Simulation summary

Compound  Symmetry  System  Method  Lowest empty d level relative to the conduction band minimum (G0W0 on top of r²SCAN) [eV]
V₂SrO₅  Pmmn  start: r²SCAN  spin-polarised G0W0 from r2SCAN  0.00
Ni2GeO4  Fd-3m  start: r²SCAN  spin-polarised G0W0 from r2SCAN  0.86
FeLaO₃ perovskite  Pnma  start: r²SCAN  spin-polarised G0W0 from r2SCAN  0.00